Computed values

PBEsol ΔSCF on r2SCAN geometries gives an O vacancy (VO) in wurtzite BeO (charge -2, atom: Be with 3 O at 1.60 to 1.71 Å and 3 Be at 2.11 to 2.23 Å, 2.1 Å from the defect) (remark: such values missed their lab check, which had only other elements) an EB(Be 1s) − EB(Be 1s, perfect crystal) of -3.07 eV.